Computed values

At the WC level, a 2D slab of ordered In₀.₅Al₀.₅Se₀.₅Te₀.₅ (remark: doubtful) shows an ionisation energy of 4.98 eV.
According to r2SCAN+D4, a 2D slab of CaAsTe₃ (space group R-3, rhombohedral) (1 layer) has an electron affinity of 4.67 eV.
At the RPBE level, SnHfSiO₆ (space group P2, monoclinic) (remark: doubtful: the cell and its end members may not have kept one structure) shows an enthalpy of mixing ΔH_mix from the C222 end members SnSi₂O₆ and SnHf₂O₆ of -5.583 meV/atom.
At the r2SCAN+D3(BJ) level, S_{Se} (next to 3 Hf) in HfTaSe₄ (space group P-3m1, trigonal) (1 in 16) shows a cell parameter a of 3.610 Å, a unit cell dimension c of 12.41 Å, a doped-site bond distance d_avg, averaged over the 3 nearest neighbours of 2.512 Å and a relative variation of the volume per atom of -0.654 %.
At the vdW-DF-cx level, a 2D slab of InTaS₂Se₂ (space group Pm, monoclinic) (1 layer) (remark: doubtful) shows an ionisation energy of 5.79 eV.
According to PBE+D3(BJ), a 2D slab of ZrS₂ (space group P6₃mc, hexagonal) (3 layers) has an energy of cleavage of 0.40 J m⁻².
According to DFT (r2SCAN), the (11-20) surface of NaLaOSe (space group R3m) (12.0 Å film) (remark: doubtful: it includes the strain energy of another functional's geometry) has a specific surface energy of 0.46 J m⁻².
At the SCAN level, Cl_{C} (next to 6 Hf) in Hf₃TaC₄ (space group R-3m, rhombohedral) (1 in 16) (remark: doubtful: it includes the strain energy of another functional's geometry) shows a substitutional energy of 1.59 eV.
At the vdW-DF-cx level, a 2D slab of In₆Se₅S (space group Cm, monoclinic) (2 layers) shows an electron effective mass of 0.16 m0.
At the DFT-PBE level, Hf₂ZrSnO₈ (space group Immm, orthorhombic) shows an electron effective mass of 0.52 m0.
At the DFT-PBEsol level, ordered SnSe₀.₇₅S₀.₂₅ (space group Pm-3m, cubic) shows a volume of 25.6 Å3/atom.
According to PBEsol+D3(BJ), a 2D slab of hexagonal GaTe (space group P6₃/mmc, hexagonal) (4 layers) has an ionisation energy of 4.40 eV. Experiment gives GaTe (C2/m) an ionisation energy of 4.95 eV.
At the DFT (LDA) level, P_{C} (site 1 of 2) in CSi₃ (space group P3m1, trigonal) (1 in 8) (remark: doubtful: it includes the strain energy of another functional's geometry) shows a substitutional energy of -0.41 eV.
According to DFT (LDA), the (010) surface of SiSn (space group Imm2) (6.3 Å film, hydrogen-capped) has a centre-to-centre vertical distance between the film's highest and lowest atoms other than hydrogen of 4.212 Å and a minimum interatomic distance excluding H atoms of 2.409 Å.
At the DFT-PBE level, WC-type NbN(11-20) surface (5.9 Å film) shows a near-Fermi-level density of states (DOS, window half-width ≈ 0.2 eV) of 0.647 states/eV per atom.
According to DFT-PBEsol, neutral Sn_{S} (site 3 of 3) in a sheet of TaSn₂S₅Se (36-atom cell) has a near-Fermi-level density of states (DOS, window half-width ≈ 0.4 eV) of 0.239 states/eV per atom.
According to DFT (r2SCAN), PdGe (space group P213) has a calculated energy gap of 0.00 eV.
According to PBE+D3(BJ), Ge_{N} in Ga₂Al₂NP₃ (space group C2, monoclinic) (1 in 4) (remark: doubtful) has a total spin magnetic moment of the cell of 0.106 μ_B and a largest on-site spin moment of 0.035 μ_B.
At the PET-OMat-S (machine-learned potential) level, Ni₂MnFe (space group P4/mmm, tetragonal) shows a shear modulus (VRH average) of 51.25 GPa, an isotropic Young's modulus in the Voigt–Reuss–Hill (VRH) scheme of 127.9 GPa, a c11 of 179.8 GPa, a c12 of -12.98 GPa, a c13 of 122.6 GPa and a c33 of 213.0 GPa.
According to DFT-PBEsol, α-Li₂O(111) surface (10.7 Å film) has an electron affinity of 1.00 eV.
According to DFT (r2SCAN), SnSe₂(110) surface (space group I-42d, tetragonal) (8.9 Å film) has an ionisation energy of 6.32 eV.
At the HSE06@PBE level, the (11-20) surface of wurtzite AlP (space group P63mc) (9.6 Å film) shows an ionisation energy of 6.27 eV.
According to optB86b-vdW, B19 WIr(001) surface (space group Pmma, orthorhombic) (9.7 Å film) (remark: doubtful: it includes the strain energy of another functional's geometry) has a specific surface energy of 2.94 J m⁻².
At the DFT-PBEsol level, MgZnSe2 (space group P3m1) shows a cell parameter a of 4.083 Å, a unit cell dimension c of 6.711 Å, a density of 4.244 g/cc, a ⟨d_NN⟩ of 2.473 Å and a smallest interatomic separation of 2.441 Å.
According to DFT (r2SCAN), AlN(110) surface (space group F-43m, cubic) (6.2 Å film) has an electron affinity of 2.90 eV. In the lab, AlN (phase not stated) shows an electron affinity of 1.9 eV (clean surface, approximate).
At the DFT (r2SCAN) level, Si_{B} (site 1 of 4) in AlBN₂ (space group P3m1, trigonal) (25% Si) shows a total spin magnetic moment of the cell of 1 μ_B and a largest on-site spin moment of 0.135 μ_B.
At the SCAN level, neutral Rhᵢ in Rh₂Bi (space group Fm-3m, cubic) (24-atom cell, Rh-rich) (remark: doubtful: it includes the strain energy of another functional's geometry) shows a defect formation enthalpy ΔH_f of 0.06 eV.
According to DFT-PBEsol, ordered Zr₀.₅Ti₀.₅SiGe (space group P2, monoclinic) has a cell parameter a of 6.156 Å, a b lattice parameter of 5.016 Å and a unit cell dimension c of 6.166 Å.
At the PET-OMat-S+D3(BJ) (machine-learned potential) level, PbSiN₂ (space group P3m1, trigonal) shows a wavenumber of the lowest-lying optical phonon at the Brillouin zone centre (negative if imaginary) of 121.3 cm-1.
According to DFT-PBEsol, Sr_{K} in KAgO₂ (space group Cmcm, orthorhombic) (25% Sr) (remark: doubtful: the moment doesn't fit the electron count, so bands are partly filled on this k-mesh) has a total spin magnetic moment of the cell of 0.536 μ_B and a largest on-site spin moment of 0.103 μ_B.
At the DFT (r2SCAN) level, HfCoNiSi₂ (space group C2/m, monoclinic) shows a smallest interatomic separation of 2.220 Å.
At the DFT (r2SCAN) level, neutral V_{Hf} in B1 HfC (32-atom cell, Hf-rich) shows a defect formation enthalpy ΔH_f of 9.60 eV.